Calculated properties

Crystal & Symmetry & Case & Theory & Remark & Result \\
\hline
monoclinic ZrO2 & P21/c & C on O's site next to C on O's site, charge -1, spin 1/2, on the O site with 4 Zr at a mean 2.21 Å and the O site with 3 Zr at a mean 2.09 Å, about C1 symmetry, nucleus: Zr with 6 O at 2.08 to 2.29 Å and 1 C at 2.38 Å, 3.72 Å from the atom with the most spin & DFT-HSE06 & hardly checked against measurements for such a metal; this charge is never the stable one; much of the isotropic part may be the PAW potential's error; the isotropic part is numerically unsure by about 3 MHz; the orbital term is left out, and may be large; the isotropic part lacks core polarization & isotropic ⁹¹Zr hyperfine coupling a 0.28 MHz \\
bare bixbyite In2O3(111) & - & C atom (bonded to 3 H and C; C-C 1.52 Å) of intact adsorbed iPrOH, coverage 0.56 per nm² & r2SCAN ΔSCF on r2SCAN+rVV10 geometries & - & core-level C 1s binding energy (from the vacuum level of the adsorbate-free surface, calibrated to one measured line) 290.17 eV \\
wurtzite ZnO(0001) capacitor with short-circuited Ta(110) electrodes & - & 8 cation monolayers thick, bcc tantalum strained to fit the film, single domain & PBEsol on r2SCAN+rVV10 geometries & the same calculation in r2SCAN+rVV10 missed its lab check; an electrode reconstructed; an interface reacted; a band edge is near the Fermi level in r2SCAN+rVV10, so carriers may spill into the film; includes any change in the interface's bonding & change in the electron barrier on polarization switching (pointing away from the electrode minus toward it) -0.53 eV \\
luzonite-type Ga$_3$AlAs$_4$ & - & B-for-As substitution, atomically ordered alloy & DFT-HSE06 & may be too deep & transition level above valence band (-1/-2) 0.48 eV; transition level below conduction band (-1/-2) 1.19 eV \\
elementary step Hf(NH$_3$)Cl$_4$* → Hf(NH$_3$)Cl$_3$* + Cl* at the Hf/N-terminated (100) surface of HfN & - & - & r2SCAN+rVV10//rev-vdW-DF2 & this method puts whole depositions too far uphill & reaction energy (each species adsorbed separately) 0.69 eV \\
diffusion of Cl along the coincidence interface between Rh(111) and Ti-terminated TiN(111) & - & domain-matched at 16:13 surface unit cells, 13.9° twist, TiN carrying strains of -0.4% and -0.4% & DFT-r2SCAN & this method missed its lab check; an idealized interface & migration barrier of the pair of substitutional Cl and a vacancy on Rh sites (along [-101]) 2.87 eV; migration barrier of the pair of substitutional Cl and a vacancy on Rh sites (along [1-21]) 2.87 eV; migration barrier of the Cl interstitial or interstitialcy (along [-101]) 1.97 eV; migration barrier of the Cl interstitial or interstitialcy (along [1-21]) 1.97 eV \\
Co/W(2 ML)/Ta(110) (single adatom, pseudomorphic film) & - & - & transition-state theory on RPBE with r2SCAN+rVV10's prefactor & not checked against measurements; the added element's arrangement is assumed & rate per path of hopping in the easiest direction (25 °C) 2000 s⁻¹; rate per path of hopping in the easiest direction (100 °C) 130000 s⁻¹; rate per path of hopping in the easiest direction (250 °C) 1.5e+07 s⁻¹; rate per path of hopping in the easiest direction (400 °C) 2.1e+08 s⁻¹ \\
bare Si0.5Ge0.5(100), with buckled dimers (p(2×2)) & - & Pt atom (in C8H13Pt; bonded to 3 C, and to Ge of the surface) of reacted Pt(MeCp)Me3 (split into C8H13Pt (on Ge and Si) and CH3 (on Si)), coverage 0.82 per nm² & PBEsol ΔSCF on r2SCAN+rVV10 geometries & its lab check passed, but had no case like this; one random arrangement of the alloy; its calibration, in a metal, may not carry over; other products may be lower; less sure, as electrons probably drifted into a level that the hole pulls down; less sure for a transition metal in a compound & core-level Pt 4f7/2 binding energy (from the vacuum level of the adsorbate-free surface, calibrated to one measured line) 77.42 eV \\
GaAlSb2 & P-4m2 & Ti on Ga's site, an ordered alloy & DD-RSH-CAM & spin-orbit coupling matters here, and is left out; less sure for a partly filled d or f shell; this method missed its lab check & transition level above valence band (0/-1) 0.59 eV; transition level below conduction band (0/-1) 0.57 eV \\
the gas-phase addition Ta((CH3)3CN)(N(CH3)2)3 + Si2H6 → Ta(SiH3NC(CH3)3)(N(CH3)2)3(SiH3) & - & - & ωB97X-D3(BJ) & - & Si-Si distance (broken bond, in the product) 5.57 Å; Si-Si Mayer bond order (broken bond, in the product) 0.00; Ta-Si distance (new bond in the product) 2.63 Å; Ta-Si Mayer bond order (new bond in the product) 1.00; Si-N distance (new bond in the product) 1.72 Å; Si-N Mayer bond order (new bond in the product) 1.05 \\
the aqueous conversion of [Ni(NH3)3(H2O)3]³⁺ (octahedral, doublet) to [Ni(NH3)3(H2O)3]³⁺ (octahedral, quartet) & - & - & r2SCAN-D4/SMD//B3LYP-D4 with no outer waters & not checked against measurements & standard Gibbs energy change at 25 °C 109.0 kJ/mol \\
AlN in the flat-layer P6_3/mmc-type hexagonal structure (planarity imposed), with In on 16.7% and La on 16.7% of cation sites & - & stress-free, Al$_{32}$In$_8$La$_8$N$_{48}$ SQS supercell, one configuration & r2SCAN+rVV10 & - & volume per cation site 25.02 Å³; c/a ratio 1.353 \\